| crystal | system | functional | remark | result |
|---|---|---|---|---|
| clean RuAl(110) | surface Ru atom (bonded to 6 Al and 4 Ru, and to Cl and Hf of the adsorbate; 0.2 Å above the adsorbate-free surface's top heavy atom) beside reacted HfCl4 (split into Cl3Hf (on Al and Ru) and Cl (on Al and Ru)), coverage 1.00 per nm² | r2SCAN ΔSCF on r2SCAN+rVV10 geometries | its lab check passed, but had no case like this; its calibration, in a metal, may not carry over; other products may be lower | Ru 3d5/2 BE (vs. EF, one-point calibration to experiment) 278.82 eV |
| bare Ru(0001) | Cl atom (bonded to 3 Ru of the surface; one of 3 alike) of the adsorbed product of the step MoCl3* → MoCl2* + Cl* (earlier: MoCl5 dissociates at its bond to Cl, then the fragment gives Cl to the face), coverage 0.99 per nm² | r2SCAN on r2SCAN+rVV10 geometries | the product may have lower forms | atoms-in-molecules (AIM) charge on Cl in the ground state -0.46 e; Q_Bader of Cl (final state, incl. core-hole charge) -0.02 e; extra electrons in the adsorbate's Bader volumes with the core hole relative to the ground state (overestimate of charge transfer) 0.65 |
| Al adatom overlayer on Ni(111) | 0.85 nm² cell | r2SCAN+rVV10//rev-vdW-DF2 | not checked against measurements; at best metastable in rev-vdW-DF2; lies above a mixture of thinner and denser layers in rev-vdW-DF2 | mean formation energy per adsorbate at 16.5 per nm², against Al(s) -0.61 eV |
| gas-phase ion-pair formation e⁻ + B(O)Me → BMe⁺ + O⁻ + e⁻ | - | r2SCAN-D4//ωB97X-D3(BJ) | not checked against measurements | 0 K thermochemical threshold energy 16.31 eV |